{"formula": "CdSe (cadmium selenide)", "sg": "P2₁/m, monoclinic", "case": "under 1.5 GPa", "measured": "CdSe (phase not stated) at ambient pressure: band gap 1.8 eV (bulk value)", "xc": "HISS+SOC", "computed band gap [eV]": 1.35}
{"formula": "Ba₂BeN₂", "sg": "I4/mmm, tetragonal", "xc": "DFT-r2SCAN", "crystal density [g/cc]": 5.069, "mean nearest-neighbor separation [angstrom]": 2.004, "lattice parameter a [angstrom]": 4.103, "lattice parameter c [angstrom]": 12.13, "avg. NN distance at the Ba site (5 neighbors) [angstrom]": 2.872}